DFT results

We ran B2GP-PLYP-D3(BJ)//ωB97X-D3(BJ) on gaseous GeOF2 (name: difluorooxogermanium) and found that its vertical IE is 12.03 eV.

We ran B2GP-PLYP-D3(BJ)//ωB97X-D3(BJ) on gaseous MoI (name: molybdenum monoiodide) (remark: not checked against measurements; includes a large, rough spin-orbit shift) and found that its vertical IE is 7.86 eV and its adiabatic ionisation energy is 7.76 eV.

We ran B2GP-PLYP-D3(BJ)//ωB97X-D3(BJ) on gaseous W(CO)3(NH3) (name: amminetricarbonyltungsten) (remark: not checked against measurements) and found that its vertical IE is 7.49 eV, its adiabatic ionisation energy is 7.38 eV, its electron affinity at the fixed neutral geometry is 0.85 eV, its adiabatic electron affinity E$_{ea}$ is 1.05 eV and its VDE of the anion is 1.17 eV.

We ran r2SCAN-D4//ωB97X-D3(BJ) on gaseous RuF (name: ruthenium monofluoride) (remark: not checked against measurements; includes a large, rough spin-orbit shift) and found that its vertical IE is 8.27 eV, its adiabatic ionisation energy is 8.16 eV and its adiabatic electron affinity E$_{ea}$ is 1.45 eV.

When gaseous GeMe3(OPh) (name: trimethyl(phenoxy)germane) is calculated with B2GP-PLYP-D3(BJ)//ωB97X-D3(BJ) (remark: not checked against measurements), the vertical IE is 8.30 eV and the adiabatic ionisation energy is 7.63 eV.

We ran B2GP-PLYP-D3(BJ)//ωB97X-D3(BJ) on gaseous Mo(NtBu)2(NMe2)2 (name: bis(tert-butylimido)bis(dimethylamido)molybdenum) (remark: not checked against measurements; spin-contaminated) and found that its vertical IE is 7.08 eV.

When gaseous YMeCl2 (name: dichloro(methyl)yttrium) is calculated with PBE0-D3(BJ)//ωB97X-D3(BJ) (remark: not checked against measurements), the vertical IE is 9.39 eV, the adiabatic ionisation energy is 8.50 eV, the electron affinity at the fixed neutral geometry is 1.14 eV, the adiabatic electron affinity E$_{ea}$ is 1.26 eV and the VDE of the anion is 1.40 eV.

We ran B2GP-PLYP-D3(BJ)//ωB97X-D3(BJ) on gaseous SiHClBr (name: bromochlorosilyl radical) (remark: not checked against measurements) and found that its vertical IE is 8.76 eV, its electron affinity at the fixed neutral geometry is 1.47 eV, its adiabatic electron affinity E$_{ea}$ is 2.37 eV and its VDE of the anion is 3.09 eV.

We ran ωB97M-V//ωB97X-D3(BJ) on gaseous GeCl3 (name: trichlorogermyl radical) (remark: not checked against measurements) and found that its vertical IE is 9.64 eV, its adiabatic ionisation energy is 8.49 eV, its electron affinity at the fixed neutral geometry is 2.90 eV, its adiabatic electron affinity E$_{ea}$ is 3.87 eV and its VDE of the anion is 4.50 eV.

When gaseous Mn(CO)2 (name: dicarbonylmanganese) is calculated with ωB97M-V//ωB97X-D3(BJ) (remark: not checked against measurements), the vertical IE is 6.62 eV.

We ran r2SCAN-D4//ωB97X-D3(BJ) on gaseous SnCl(OH)3 (name: chlorotrihydroxotin) (remark: not checked against measurements) and found that its vertical IE is 10.82 eV, its adiabatic ionisation energy is 10.36 eV, its electron affinity at the fixed neutral geometry is 0.51 eV, its adiabatic electron affinity E$_{ea}$ is 1.74 eV and its VDE of the anion is 3.18 eV.

When gaseous SO2(OH) (name: hydroxodioxosulfur) is calculated with CCSD(T)//ωB97X-D3(BJ) (remark: not checked against measurements), the vertical IE is 10.73 eV, the adiabatic ionisation energy is 9.51 eV, the electron affinity at the fixed neutral geometry is 2.39 eV, the adiabatic electron affinity E$_{ea}$ is 3.29 eV and the VDE of the anion is 3.92 eV.

We ran r2SCAN-D4//ωB97X-D3(BJ) on gaseous BHBr (name: bromohydridoboron) (remark: not checked against measurements) and found that its vertical IE is 8.73 eV, its electron affinity at the fixed neutral geometry is 0.37 eV, its adiabatic electron affinity E$_{ea}$ is 0.65 eV and its VDE of the anion is 1.29 eV.

When gaseous LuBr2 (name: lutetium dibromide) is calculated with CCSD(T)//ωB97X-D3(BJ) (remark: not checked against measurements), the vertical IE is 6.96 eV, the adiabatic ionisation energy is 6.91 eV, the electron affinity at the fixed neutral geometry is 1.74 eV, the adiabatic electron affinity E$_{ea}$ is 1.92 eV and the VDE of the anion is 1.94 eV.

We ran PBE0-D3(BJ)//ωB97X-D3(BJ) on gaseous Nb(vinyl)Cl4 (name: tetrachloro(vinyl)niobium) (remark: not checked against measurements) and found that its vertical IE is 9.99 eV, its adiabatic ionization energy (AIE) including structural rearrangement of the cation is 8.30 eV, its electron affinity at the fixed neutral geometry is 2.42 eV, its adiabatic electron affinity E$_{ea}$ is 2.79 eV and its VDE of the anion is 3.03 eV.

We ran B2GP-PLYP-D3(BJ)//ωB97X-D3(BJ) on gaseous HfCl(OMe)3 (name: chlorotrimethoxohafnium) (remark: not checked against measurements) and found that its vertical IE is 9.94 eV and its adiabatic ionisation energy is 9.65 eV.

We ran r2SCAN-D4//ωB97X-D3(BJ) on gaseous IrCl(OH) (name: chloro(hydroxo)iridium) (remark: not checked against measurements; not a one-electron transition, so may not be a spectrum's first strong band) and found that its vertical IE is 9.43 eV.

We ran ωB97M-V//ωB97X-D3(BJ) on gaseous SnH2(tBu) (name: (tert-butyl)dihydridotin) (remark: not checked against measurements) and found that its vertical IE is 7.57 eV, its adiabatic ionisation energy is 6.83 eV, its electron affinity at the fixed neutral geometry is 1.25 eV, its adiabatic electron affinity E$_{ea}$ is 1.84 eV and its VDE of the anion is 2.23 eV.

We ran PBE0-D3(BJ)//ωB97X-D3(BJ) on gaseous AsN (name: arsenic mononitride) and found that its vertical IE is 11.16 eV and its adiabatic ionisation energy is 11.19 eV.

When gaseous AsH (name: arsenic monohydride) is calculated with CCSD(T)//ωB97X-D3(BJ) (remark: not checked against measurements), the vertical IE is 9.55 eV, the electron affinity at the fixed neutral geometry is 1.01 eV, the adiabatic electron affinity E$_{ea}$ is 1.02 eV and the VDE of the anion is 1.01 eV.

When gaseous CuH(hfac) (name: (hexafluoroacetylacetonato)hydridocopper) is calculated with ωB97M-V//ωB97X-D3(BJ) (remark: not checked against measurements), the vertical IE is 10.05 eV and the adiabatic ionization energy (AIE) including structural rearrangement of the cation is 7.16 eV.

We ran PBE0-D3(BJ)//ωB97X-D3(BJ) on gaseous AlH2(nPr) (name: dihydrido(propyl)aluminium) and found that its vertical IE is 9.52 eV and its adiabatic ionisation energy is 8.56 eV.

We ran B2GP-PLYP-D3(BJ)//ωB97X-D3(BJ) on gaseous RhCl(PF3)2 (name: chlorobis(trifluorophosphine)rhodium) (remark: not checked against measurements) and found that its vertical IE is 9.56 eV, its adiabatic ionisation energy is 9.16 eV, its electron affinity at the fixed neutral geometry is 1.95 eV, its adiabatic electron affinity E$_{ea}$ is 2.68 eV and its VDE of the anion is 3.42 eV.

When gaseous MoMe(CO) (name: carbonyl(methyl)molybdenum) is calculated with CCSD(T)//ωB97X-D3(BJ) (remark: not checked against measurements), the vertical IE is 7.76 eV, the adiabatic ionisation energy is 6.90 eV and the electron affinity at the fixed neutral geometry is 0.72 eV.

When gaseous CH2OH (name: hydroxymethyl radical) is calculated with PBE0-D3(BJ)//ωB97X-D3(BJ) (remark: not checked against measurements), the vertical IE is 8.21 eV.

We ran PBE0-D3(BJ)//ωB97X-D3(BJ) on gaseous Ga(vinyl) (name: vinylgallium) (remark: not checked against measurements) and found that its vertical IE is 7.96 eV and its adiabatic ionisation energy is 7.77 eV.

We ran B2GP-PLYP-D3(BJ)//ωB97X-D3(BJ) on gaseous SnMe3(tBu) (name: (tert-butyl)trimethyltin) (remark: not checked against measurements) and found that its vertical IE is 8.47 eV and its adiabatic ionisation energy is 7.58 eV.

When gaseous Si(OtBu)3 (name: tris(tert-butoxo)silicon) is calculated with B2GP-PLYP-D3(BJ)//ωB97X-D3(BJ) (remark: not checked against measurements), the vertical IE is 6.81 eV, the adiabatic ionisation energy is 5.26 eV, the electron affinity at the fixed neutral geometry is 0.13 eV, the adiabatic electron affinity E$_{ea}$ is 1.16 eV and the VDE of the anion is 2.04 eV.

We ran r2SCAN-D4//ωB97X-D3(BJ) on gaseous TaCl5(NHMe2) (name: pentachloro(dimethylamine)tantalum) (remark: not checked against measurements) and found that its vertical IE is 9.84 eV, its adiabatic ionization energy (AIE) with the cation as a loose complex of fragments is 8.65 eV, its electron affinity at the fixed neutral geometry is 1.75 eV, its adiabatic electron affinity E$_{ea}$ is 2.04 eV and its VDE of the anion is 2.27 eV.

We ran ωB97M-V//ωB97X-D3(BJ) on gaseous SiClBrI (name: bromochloroiodosilyl radical) (remark: not checked against measurements) and found that its vertical IE is 8.48 eV, its electron affinity at the fixed neutral geometry is 2.22 eV, its adiabatic electron affinity E$_{ea}$ is 3.22 eV and its VDE of the anion is 3.80 eV.

We ran B2GP-PLYP-D3(BJ)//ωB97X-D3(BJ) on gaseous InMe3(C2H4) (name: (ethylene)trimethylindium) (remark: not checked against measurements) and found that its vertical IE is 8.64 eV, its adiabatic ionisation energy is 7.62 eV, its adiabatic electron affinity E$_{ea}$ is 0.31 eV and its VDE of the anion is 1.59 eV.

We ran ωB97M-V//ωB97X-D3(BJ) on gaseous HSO2 (name: hydridodioxosulfur) (remark: not checked against measurements) and found that its vertical IE is 10.64 eV, its adiabatic ionization energy (AIE) including structural rearrangement of the cation is 7.78 eV, its electron affinity at the fixed neutral geometry is 2.01 eV and its VDE of the anion is 2.87 eV.